Within r2SCAN+rVV10, a-Ge–Te–Se (5 at.% Ge, 75 at.% Te and 20 at.% Se) (remark: a learned potential made the glass; this method failed its lab check; its conductivities tend to be low) is found to have an Allen-Feldman thermal conductivity at 600 K of 0.137 W/(m·K).

a-Hf0.57Nb0.23Ti0.2Ox was studied in r2SCAN+rVV10 (remark: a learned potential made the glass; this method failed its lab check; its conductivities tend to be low), where its Allen-Feldman thermal conductivity at 100 K equals 0.394 W/(m·K), its Allen-Feldman thermal conductivity at 150 K equals 0.554 W/(m·K), its Allen-Feldman thermal conductivity at 200 K equals 0.678 W/(m·K), its Allen-Feldman thermal conductivity at 250 K equals 0.770 W/(m·K), its Allen-Feldman thermal conductivity at 400 K equals 0.926 W/(m·K) and its Allen-Feldman thermal conductivity at 500 K equals 0.976 W/(m·K).

Within r2SCAN+rVV10, a-Si-Mg-La-O-N (cation ratio Si:Mg:La = 74:18:8, N/(N+O) = 0.27) (remark: a learned potential made the glass; this method failed its lab check; its conductivities tend to be low) is found to have an Allen-Feldman thermal conductivity at 100 K of 0.426 W/(m·K), an Allen-Feldman thermal conductivity at 150 K of 0.629 W/(m·K), an Allen-Feldman thermal conductivity at 200 K of 0.776 W/(m·K), an Allen-Feldman thermal conductivity at 250 K of 0.882 W/(m·K), an Allen-Feldman thermal conductivity at 400 K of 1.07 W/(m·K) and an Allen-Feldman thermal conductivity at 500 K of 1.13 W/(m·K).

a-Zr-Si-O-N (cation ratio Zr:Si = 76:24, N/(N+O) = 0.32) was studied in r2SCAN+rVV10 (remark: a learned potential made the glass; this method failed its lab check; its conductivities tend to be low), where its Allen-Feldman thermal conductivity at 100 K equals 0.457 W/(m·K), its Allen-Feldman thermal conductivity at 150 K equals 0.648 W/(m·K), its Allen-Feldman thermal conductivity at 200 K equals 0.785 W/(m·K), its Allen-Feldman thermal conductivity at 250 K equals 0.883 W/(m·K), its Allen-Feldman thermal conductivity at 400 K equals 1.04 W/(m·K) and its Allen-Feldman thermal conductivity at 500 K equals 1.09 W/(m·K).

amorphous Si24S76 was studied in r2SCAN+rVV10 (remark: a learned potential made the glass; this method failed its lab check; its conductivities tend to be low), where its Allen-Feldman thermal conductivity at 600 K equals 0.214 W/(m·K).

Within r2SCAN+rVV10, a-Ta0.63Si0.24Ti0.13Ox (remark: a learned potential made the glass; this method failed its lab check; its conductivities tend to be low) is found to have an Allen-Feldman thermal conductivity at 100 K of 0.340 W/(m·K), an Allen-Feldman thermal conductivity at 150 K of 0.454 W/(m·K), an Allen-Feldman thermal conductivity at 200 K of 0.537 W/(m·K), an Allen-Feldman thermal conductivity at 250 K of 0.601 W/(m·K), an Allen-Feldman thermal conductivity at 400 K of 0.718 W/(m·K) and an Allen-Feldman thermal conductivity at 500 K of 0.760 W/(m·K).

Within r2SCAN+rVV10, glassy B46C15N10H29 (at.%, ρ = 2.484 g/cm³) (remark: a learned potential made the glass; the glass is under strong stress; this method failed its lab check; its conductivities tend to be low) is found to have an Allen-Feldman thermal conductivity at 100 K of 0.447 W/(m·K), an Allen-Feldman thermal conductivity at 150 K of 0.795 W/(m·K), an Allen-Feldman thermal conductivity at 200 K of 1.11 W/(m·K), an Allen-Feldman thermal conductivity at 250 K of 1.37 W/(m·K), an Allen-Feldman thermal conductivity at 400 K of 1.90 W/(m·K) and an Allen-Feldman thermal conductivity at 500 K of 2.10 W/(m·K).

amorphous Si55P30K15 oxide was studied in r2SCAN+rVV10 (remark: a learned potential made the glass; the cells have voids; this method failed its lab check; its conductivities tend to be low), where its Allen-Feldman thermal conductivity at 100 K equals 0.338 W/(m·K), its Allen-Feldman thermal conductivity at 150 K equals 0.451 W/(m·K), its Allen-Feldman thermal conductivity at 200 K equals 0.532 W/(m·K), its Allen-Feldman thermal conductivity at 250 K equals 0.591 W/(m·K), its Allen-Feldman thermal conductivity at 400 K equals 0.699 W/(m·K) and its Allen-Feldman thermal conductivity at 500 K equals 0.740 W/(m·K).

a-Si-Zr-Hf-Al-O-N (cation ratio Si:Zr:Hf:Al = 30:27:24:19, N/(N+O) = 0.31) was studied in r2SCAN+rVV10 (remark: a learned potential made the glass; this method failed its lab check; its conductivities tend to be low), where its Allen-Feldman thermal conductivity at 100 K equals 0.374 W/(m·K), its Allen-Feldman thermal conductivity at 150 K equals 0.538 W/(m·K), its Allen-Feldman thermal conductivity at 200 K equals 0.662 W/(m·K), its Allen-Feldman thermal conductivity at 250 K equals 0.755 W/(m·K), its Allen-Feldman thermal conductivity at 400 K equals 0.912 W/(m·K) and its Allen-Feldman thermal conductivity at 500 K equals 0.965 W/(m·K).

Within r2SCAN+rVV10, a-Ge–Si–Se–S (5 at.% Ge, 26 at.% Si, 56 at.% Se and 13 at.% S) (remark: a learned potential made the glass; this method failed its lab check; its conductivities tend to be low) is found to have an Allen-Feldman thermal conductivity at 100 K of 0.131 W/(m·K), an Allen-Feldman thermal conductivity at 150 K of 0.143 W/(m·K), an Allen-Feldman thermal conductivity at 200 K of 0.150 W/(m·K), an Allen-Feldman thermal conductivity at 250 K of 0.154 W/(m·K), an Allen-Feldman thermal conductivity at 400 K of 0.160 W/(m·K) and an Allen-Feldman thermal conductivity at 500 K of 0.162 W/(m·K).

a-Si–C–O (87 at.% Si, 6 at.% C and 7 at.% O, 2.470 g/cm3) was studied in r2SCAN+rVV10 (remark: a learned potential made the glass; this method failed its lab check; its conductivities tend to be low), where its Allen-Feldman thermal conductivity at 100 K equals 0.428 W/(m·K), its Allen-Feldman thermal conductivity at 150 K equals 0.570 W/(m·K), its Allen-Feldman thermal conductivity at 200 K equals 0.653 W/(m·K), its Allen-Feldman thermal conductivity at 250 K equals 0.702 W/(m·K), its Allen-Feldman thermal conductivity at 400 K equals 0.768 W/(m·K) and its Allen-Feldman thermal conductivity at 500 K equals 0.786 W/(m·K).

a-Ta0.55Hf0.45Ox was studied in r2SCAN+rVV10 (remark: a learned potential made the glass; this method failed its lab check; its conductivities tend to be low), where its Allen-Feldman thermal conductivity at 600 K equals 0.861 W/(m·K).